Calculated properties

BiB2O4F (P32) | DFT-r2SCAN (remark: signs depend on the cell's orientation) | piezoelectric modulus d11: 0.0 pC/N | piezoelectric modulus d14: -3.0 pC/N | piezoelectric modulus d15: 8.2 pC/N | piezoelectric modulus d22: -1.1 pC/N | piezoelectric modulus d31: 0.7 pC/N | piezoelectric modulus d33: 5.7 pC/N
sodium calcium iridium hydride NaCaIrH6 (F-43m) | DFT-r2SCAN (remark: signs depend on the cell's orientation) | piezoelectric modulus d14: 2.0 pC/N